According to DFT-r2SCAN, a single zirconium impurity atom in hafnium nitride Hf4N3 (No. 160) has a solution energy of Zr of -0.53 eV, a solution energy of Zr referenced to its chemical potential at saturation of 0.05 eV and a change in supercell volume due to one Zr atom of 1.1 Å^3.
At the DFT-r2SCAN level, a single zirconium impurity atom in tetragonal Nb4N3 shows a solution energy of Zr of -1.62 eV, a solution energy of Zr referenced to its chemical potential at saturation of 0.09 eV and a change in supercell volume due to one Zr atom of 3.0 Å^3.